Calculated properties

hydrogen-passivated silicon (001) 2×1 surface with one buried C atom just under the reaction site, reaction Si2H6(g) + H* → SiH3* + SiH4(g) (exchange with a surface group; the molecule's Si atom gives one of its own H atoms to the leaving group, and takes the surface's) at a surface Si atom, 2.36 nm² surface cell by r2SCAN+rVV10 → zero-point vibrational energy (ZPVE) correction to the barrier height, measured from the adsorbed state -0.05 eV, ΔE$_{ZPE}$ of the TS with respect to the separated reactants -0.01 eV, change in the pre-reaction adsorption energy on including ZPE 0.04 eV, zero-point energy correction to the reaction energy from the separated reactants to the separated products -0.02 eV
gas-phase reaction ScCp2(NMe2) → ScCp2 + NMe2 by a collision-limit estimate on PBE0-D3(BJ) (remark: not checked against measurements) → common logarithm of an upper bound on the high-pressure-limit rate constant in s⁻¹ at 200 °C -12.1, common logarithm of an upper bound on the high-pressure-limit rate constant in s⁻¹ at 300 °C -6.4, common logarithm of an upper bound on the high-pressure-limit rate constant in s⁻¹ at 400 °C -2.5
InGaZnO$_4$ (amorphous), O atom (bonded to 1 In, 1 Ga and 2 Zn; 3.21 Å from the defect) at an O vacancy (charge 0; the missing O was bonded to 2 Ga and 2 Zn; nearest metals Ga at 1.4 Å, Zn at 1.6 Å, Zn at 2.3 Å, Ga at 2.4 Å and Zn at 3.5 Å) by LAK on r2SCAN geometries (remark: such values missed their lab check; a learned potential made the glass) → ¹⁷O quadrupole coupling C_Q (eQV_zz/h) -2.49 MHz
InAs (F-43m) with Be on 3.7% of the In sites (6.6×10²⁰ cm⁻³), periodic array of neutral dopants, at the undoped r2SCAN+rVV10 lattice, no spin-orbit coupling by TASK on r2SCAN geometries (remark: not checked against measurements) → E$_{VBM}$ − E$_F$ (pristine host, rigid bands, equal hole concentration) 0.210 eV, D(E$_F$) for rigid bands of the pure host at matched hole density 4.9e+21 per eV per cm³
cod adsorbed on Si-terminated IrSi(011) (axes b < a < c), cod: 1,5-cyclooctadiene by detailed balance with unit sticking on rev-vdW-DF2 (remark: this method missed its lab check on binding energies) → base-10 logarithm of the desorption rate constant in s⁻¹ at 200 °C 0.4, base-10 logarithm of the desorption rate constant in s⁻¹ at 300 °C 3.7, base-10 logarithm of the desorption rate constant in s⁻¹ at 400 °C 6.1
gas-phase dissociative electron attachment e⁻ + SnEtCl2 → SnCl2 + C2H5⁻ by PBE0-D3(BJ)//ωB97X-D3(BJ) (remark: not checked against measurements) → thermochemical threshold at 0 K 1.27 eV
tetragonal KNbO$_3$(001) thin film (space group P4mm) with gold (001) top and bottom electrodes shorted together, 17 cation planes thick, ending in KO, fcc Au strained to fit the film, abrupt single-domain model by PBEsol with a finer k-mesh on r2SCAN+rVV10 geometries (remark: the same calculation in r2SCAN+rVV10 missed its lab check; a band edge is near the Fermi level in r2SCAN+rVV10, so carriers may spill into the film; includes any change in the interface's bonding) → Δφ$_{Bn}$ on switching P from pointing toward the electrode to pointing away from it 0.31 eV
Ru(0001) slab with a (2×2) O_hcp adlayer at ¼ ML and 7.9 added Cl adatoms per nm², 1.01 nm² surface cell by RPBE//r2SCAN+rVV10 (remark: r2SCAN+rVV10 missed its lab check on level shifts) → vacuum level relative to the Fermi level 5.76 eV, change in work function from the unmodified surface 0.76 eV
Ir-on-Al point defect in the 52.2° asymmetric (3 $\bar{4}$ 0)//(2 $\bar{1}$1 10) Σ75 grain boundary of IrAl (CsCl structure), 1.49 antisite defects per nm², lowest-energy structure found by DFT-r2SCAN (remark: not checked against measurements; a lower structure may exist) → mean E$_{seg}$ per antisite atom (vs. substitutional site in bulk IrAl, negative = bound) -2.32 eV
*CH$_3$C(CH$_2$)CH$_3$ → *CH$_3$C(CH)CH$_3$ + *H over W(110) by r2SCAN+rVV10//rev-vdW-DF2 (remark: not checked against measurements) → ΔE$_r$ (each adsorbed species calculated separately) -0.59 eV
γ-InSe (R3m), interstitial Ta by r2SCAN+rVV10 with HSE06 band edges (remark: a lower state may be missing; a charge may not be stable) → maximum stable charge state 3 e
amorphous indium gallium zinc oxide with an atomic ratio of In:Ga:Zn = 2:1:1, O atom (bonded to 2 In, 1 Ga and 1 Zn at 1.85 to 2.33 Å), quenched sample no. 2, free of defects by DFT-r2SCAN (remark: such values missed their lab check; a learned potential made the glass) → ¹⁷O quadrupole coupling C_Q (eQV_zz/h) -2.62 MHz, quadrupolar asymmetry 0.69
wurtzite GaN, P incorporated on the N sublattice complexed with a vacancy on the N sublattice, charge 0, spin 1/2, about Cs symmetry, nucleus: Ga with 2 N at 1.96 Å, 1 P at 2.26 Å and 1 Ga at 2.65 Å, 3.15 Å from the atom with the most spin by DD-PBE0 on HSE06 geometries → ⁶⁹Ga quadrupole coupling constant 14.6 MHz, spin-up minus spin-down electron count in the atom's Voronoi cell 0.140 electrons
the reaction CHNH2* → NH2* + CH* on Rh(111) by r2SCAN+rVV10//rev-vdW-DF2 (remark: not checked against measurements; the slab's lower magnetic state isn't used) → ΔE$_r$ (each adsorbed species calculated separately) -0.53 eV
gaseous Cu(CH3C(O)CHC(CH2)O)(acac), acac: acetylacetonate by PW6B95-D3(BJ)//ωB97X-D3(BJ) (remark: the singlet is spin-contaminated, so the true gap may be twice this) → ΔE(triplet → singlet) 2.4 kJ mol⁻¹
F on O's site in amorphous In-Ga-Zn oxide (In:Ga:Zn = 2:1:2), at an O site originally bonded to Ga at 1.80 Å, Zn at 1.96 Å, In at 2.10 Å by DD-PBE0 (remark: a learned potential made the glass; not checked against measurements; one site in one model) → V_O filling energy per ½F$_2$ (charge 0 vacant, +1 occupied, ε$_F$ at the CBM, negative if energy is released) -3.49 eV, V_O filling energy per ½F$_2$ (charge +2 vacant, +1 occupied, ε$_F$ at the CBM, negative if energy is released) -4.70 eV